{"formula": "bilayer of H-WSeTe (Se-W-Te from the bottom) in AbA AcA stacking", "case": "bottom-up stacking notation, uppercase anions", "xc": "optB86b-vdW", "remark": "not checked against measurements; sensitive to the choice of valence shells", "energy relative to AbA BaB stacking [meV per unit cell]": 85.36, "interlayer spacing between the facing atomic planes [Å]": 3.922}